Simulation summary

InZn (space group Fd-3m)
functional: GGA-PBEsol
mean density of states in a window of roughly ±0.2 eV centred on EF: 0.381 states/eV per atom